DFT results

| Formula | Symmetry | Case | Functional | Remark | Result |
|---|---|---|---|---|---|
| SnCdSi2O7 | C2 | - | HSE03 | - | calculated electronic band gap 4.0 eV |
| Pd-Ga compound PdGa5 | I4/mcm | neutral antisite Pd on the Ga sublattice (9-fold site), supercell of 48 atoms | DFT (r2SCAN) | - | average outward displacement of the defect's nearest neighbors -0.069 Å; maximum host-atom displacement Δr_max 0.205 Å |
| Li-Zr-Nb-Cu compound LiZrNbCu | Pmm2 | - | DFT (PBE) | without LO-TO splitting | highest phonon wavenumber at q = 0 (without LO–TO splitting) 458 cm-1 |
| Ca | - | thin (110)-oriented layer, ~14 Å thick, outermost Ca replaced by Ba | PBE+D3 | - | D(E) averaged from about 0.2 eV below to about 0.2 eV above EF 1.583 states/eV per atom |
| InSbSTe2 | R3m | nanosheet, layer count 1 | HSE06@PBE | doubtful | electron affinity 5.0 eV |
| indium aluminum carbide InAl3C3 | P-6m2 | Sn substituting for Al (4-fold site), 16.7% Sn doping | DFT (r2SCAN) | - | unit-cell parameter a 3.427 Å; lattice constant c 9.730 Å; average nearest-neighbor distance at the 4-coordinate dopant site 2.160 Å; relative change in volume per atom 4.194 % |
| silver tin selenide AgSnSe2 | R-3m | Pb substituting for Sn, 25% Pb doping | DFT (PBE) | - | unit-cell parameter a 4.094 Å; lattice constant c 19.75 Å; average nearest-neighbor distance at the 6-coordinate dopant site 2.982 Å; relative change in volume per atom 1.309 % |
| Rb2O | R-3m | (10-11) surface, 10.9 Å film | DFT (PBEsol) | - | electron affinity 1.4 eV |
| sodium silver palladium hydride NaAgPdH4 | I-4m2 | - | DFT (PBEsol) | doubtful: the cell and its end members may not have kept one structure | excess enthalpy over a mechanical mixture of I4/mmm Na2PdH4 and I4/mmm Ag2PdH4 7.217 meV atom⁻¹ |
| platinum nickel silicide PtNiSi2 | P4mm | Pb substituting for Pt, 12.5% Pb doping | optB88-vdW | - | D(E) averaged from about 0.4 eV below to about 0.4 eV above EF 0.397 states/eV per atom |
| AlB2N3(100) slab | I-4m2 | 4.1-Å-thick slab | PET-OMAD-S+D3(BJ) (machine-learned potential) | - | surface energy γ 2.9 J m-2 |
| cubic CdTe(110) slab | - | 11.7-Å-thick slab | PET-OMAD-S (machine-learned potential) | - | surface energy γ 0.3 J m-2 |